First-principles data

crystal, system, method, "d_TS(Rh-C), breaking bond [Å]", "absolute value of the transition-state imaginary frequency, frozen slab [cm^-1]", net Bader charge of the adsorbate at the transition state [e], ZPE(TS) − ZPE(reactant state) [eV]
reaction Rh(acac)(CO)* → Rh(acac)* + CO* on Rh(211), acac: acetylacetonate, rev-vdW-DF2, 2.21, 65, -0.44, -0.01